{"formula": "RuCuAl4", "sg": "I422", "case": "(100) surface, 5.9 Å film", "xc": "PET-MAD-S 1.6 (machine-learned potential)", "surface energy [J/m²]": 1.93}